First-principles data

Sc3Al4Ge2 (P-62m) | GGA-PBEsol | formation energy: -0.56 eV/atom
NaMnSe2 (No. 119) | LDA | density of states within about 0.2 eV of the Fermi level: 0.339 states/eV per atom | mean Fermi velocity: 3.960 10⁵ m/s | spin polarisation near the Fermi level: 99.80 % | largest spin moment on one atom: 4.011 μB
Hf2ZrWN4 (Pmm2) | r²SCAN | formation energy: -1.42 eV/atom
BaSrMgTe3 (Cmcm) | DD-PBE0 | calculated smallest direct gap: 2.796 eV
LaHfC (No. 59) | r²SCAN | density: 8.301 g/cm³ | mean distance to the nearest neighbour: 2.374 Å | lattice constant a: 3.503 Å | lattice constant b: 4.607 Å | lattice constant c: 8.166 Å | mean distance from the Hf site to its 4 nearest neighbours: 2.286 Å
Al2C (No. 164) | optB86b-vdW | volume: 14.2 Å³/atom
AlB3N4 (P-43m), -0.5% uniaxial strain along [110] | GFN1-xTB (tight binding) | energy relative to the unstrained cell: 0.268 meV/atom | uniaxial stress, positive in tension: -2.388 GPa
WTaC2 (No. 25) | r2SCAN+SOC | calculated band gap: 0.00 eV
Ti5TaAu2 (No. 115) | r2SCAN+D3(BJ)-ATM | density of states within about 0.2 eV of the Fermi level: 0.707 states/eV per atom
ordered GaP0.25As0.75 (No. 115) | r2SCAN-L | formation energy: -0.43 eV/atom
CsNO2 (No. 8) | DD-PBE0 | calculated smallest direct gap: 7.644 eV
RbTlPdF3Br (No. 6), (001) biaxial strain, ε_∥ = +2%, ε_⊥ = 0 | HSE06 | calculated band gap: 3.01 eV